Computed values

The (11-20) face of CaMgCu2P2 [P-3m1] (film thickness 5.9 Å) was studied in LDA (remark: doubtful: it includes the strain energy of another functional's geometry), where its surface formation energy equals 1.3 J m⁻².
Ge substituting for In in La6In2NO [Fm-3m] (1 in 8) was studied in PBEsol (remark: doubtful), where its substitutional energy equals -0.2 eV.
The point defect Cd_Ga (5-fold site) in PuGa6 [P4/nbm] (substituted fraction x = 1/24) was studied in PBEsol (remark: not the ground state; doubtful), where its total spin magnetic moment of the cell equals 21.87 μB.
Ca3Pd2As4 [C2/m] was studied in r2SCAN+SOC, where its volume equals 22 Å^3/atom.
Within PBEsol+SOC, Ga substituting for Ti (site 1 of 3) in Li4Ti5O12 [C2/c] (1 in 10) is found to have a total spin magnetic moment of the cell of 1.004 μB, a highest spin moment of any atom of 0.571 μB and a largest orbital moment magnitude on any atom of 0.009 μB.
The neutral point defect Vac_As (site 1 of 3) in GaAl5As4Sb2 [P2] (relative to the pure elements, supercell of 24 atoms) was studied in r2SCAN+D4, where its E_f equals 4.1 eV.
The (100) face of Cu2GeSe3 [Cmc21] (film thickness 11.7 Å) was studied in r2SCAN+D3(BJ)-ATM, where its calculated Eg (direct) equals 0.652 eV. As measured, bulk Cu2GeSe3 (Imm2) has a band gap of 0.8 eV (thermal gap).
Within r2SCAN, the neutral point defect Vac_Cu in Cu2AsO4 [I41/amd] (supercell size: 28 atoms) is found to have an average outward movement of the atoms coordinating the defect site of 0.097 Å and a maximum host-atom displacement of 0.130 Å.
Within HSE06, the neutral point defect Sn_In in InSn2Se4 [I-42d] (relative to the pure elements, supercell of 28 atoms) (remark: doubtful: it includes the strain energy of another functional's geometry) is found to have an E_f of 1.0 eV.
Li substituting for Zn in MgZnO2 [I-42d] (under +0.75% of biaxial strain in the (001) plane, 25% Li) was studied in vdW-DF, where its total spin magnetic moment of the cell equals 0.939 μB and its highest spin moment of any atom equals 0.151 μB.
The neutral point defect Vac_Se (site 5 of 9) in Hf4TaSSe9 [P1] (supercell size: 30 atoms) was studied in r2SCAN+D3(BJ), where its average outward movement of the atoms coordinating the defect site equals 0.325 Å and its maximum host-atom displacement equals 0.453 Å.
Within HSE06, the point defect Se_As (next to 1 Al and 3 Ga) in InGaAlAs3 [P3m1] (substituted fraction x = 1/12) (remark: doubtful: it includes the strain energy of another functional's geometry) is found to have a substitutional energy of 0.6 eV.
MnFe3Co2 [Cmmm] was studied in LDA, where its magnetization M equals 2.1 μB/atom.
The (11-20) surface of InAl3As4 [P3m1] (10.2 Å film) was studied in N12-SX, where its calculated Eg (direct) equals 2.186 eV.
Al2Co2Ni2CuAg [Cmmm] was studied in PBEsol, where its DOS within ~0.4 eV of EF equals 0.869 states/eV per atom, its near-EF spin polarization equals -46.55 %, its highest spin moment of any atom equals 0.843 μB and its enthalpy of mixing ΔH_mix from the Pmmm end members AlCoNiCu and AlCoNiAg equals 9.658 meV atom⁻¹.
Cd3HgZnS5 [R3m] was studied in HSE06, where its unit-cell parameter a equals 4.098 Å, its c equals 50.45 Å, its mass per unit volume equals 5.184 g/cm³, its average nearest-neighbor distance ⟨dNN⟩ equals 2.488 Å and its closest atom–atom distance equals 2.342 Å.
Within r2SCAN, the (110) face of ordered MgIn0.8Al0.2 [P4/mmm] (film thickness 9.0 Å) is found to have a DOS within ~0.2 eV of EF of 0.394 states/eV per atom.
Within AM05, the neutral point defect As_Sb (site 3 of 5) in In7PAsSb5 [P1] (supercell size: 28 atoms) is found to have a calculated gap between the highest occupied and lowest unoccupied levels of 0.000 eV.
The (110) face of Sc4PdGa3 [P4/mmm] (film thickness 4.7 Å) was studied in HSE06 (remark: doubtful: it includes the strain energy of another functional's geometry), where its surface formation energy equals 1.3 J m⁻².
Within r2SCAN, Y2Pt10AlGa3 [Amm2] is found to have a mass per unit volume of 15.39 g/cm³, an average nearest-neighbor distance ⟨dNN⟩ of 2.668 Å, a unit-cell parameter a of 5.811 Å, a b lattice parameter of 5.811 Å, a c of 15.11 Å and an Al–neighbour distance averaged over the 12 closest atoms of 2.711 Å.
Within r2SCAN, Ca2RhGeSn [C2/m] is found to have a volume of 23 Å^3/atom.
Within SCAN0, Cd3Hg4ZnTe8 [Pm] is found to have a calculated largest energy gap near the Fermi level of 1.188 eV and a calculated gap between the highest occupied and lowest unoccupied levels of 1.188 eV.
Within PBEsol, MgIrP [P21/c] is found to have a DOS within ~0.4 eV of EF of 0.223 states/eV per atom, a G_VRH of 62.87 GPa, a Young's modulus (Voigt–Reuss–Hill average) of 161.1 GPa, a Poisson's ratio νH in the Hill approximation of 0.281, a longitudinal sound velocity vl (polycrystalline) of 4.802 km/s and a S-wave velocity of the polycrystalline material of 2.648 km/s.
The point defect In_Te in Te [P3121] (substituted fraction x = 1/27) was studied in PET-OMat-S+D3(BJ) (machine-learned potential), where its substitutional energy equals -0.2 eV.